Calculated properties

r²SCAN predicts that orthorhombic Mg2InPN4 (Pmn2_1) has an ion-clamped dielectric constant of 4.69, a frequency of the softest optical mode at the Brillouin-zone center of 111 cm^-1, a highest optical phonon frequency for q → 0 including the nonanalytic term of 984 cm^-1 and a mean polar phonon frequency of 389 cm^-1.